Simulation summary

* monoclinic ZrO$_{2}$ (P2$_{1}$/c, monoclinic), point defect Os$_\text{Zr}$, charge +1, spin 3/2, about C1 symmetry, nucleus: Zr with 7 O at 2.04 to 2.35 Å, 3.38 Å from the atom with the most spin: PBEsol on HSE06 geometries (remark: hardly checked against measurements for such a metal; the isotropic part lacks core polarization) axial ⁹¹Zr hyperfine coupling b (A∥ = a + 2b) -0.76 MHz
* ordered Hf$_{0.5}$Zr$_{0.5}$O$_{2}$ (Pc, monoclinic), La$_\text{Hf}$-H$_\text{i}$, polar orthorhombic phase, Hf and Zr in alternate (001) planes, charge +1, spin 1/2, about C1 symmetry, nucleus: Zr with 7 O at 2.02 to 2.30 Å, 4.01 Å from the atom with the most spin: HSE (remark: a lower, rearranged state exists; the isotropic part lacks core polarization) axial ⁹¹Zr hyperfine coupling b (A∥ = a + 2b) -5.55 MHz